Simulation summary

Task: estimate the hybrid DFT (HSE06) result for C6H5N2NaO6 (C2, monoclinic).
Answer: calculated smallest direct gap 2.73 eV and calculated band gap in the presence of spin-orbit coupling 2.55 eV

Task: estimate the hybrid DFT (HSE06) result for C12H7ClFN3 (P-1, triclinic).
Answer: calculated smallest direct gap 3.27 eV and calculated band gap in the presence of spin-orbit coupling 3.27 eV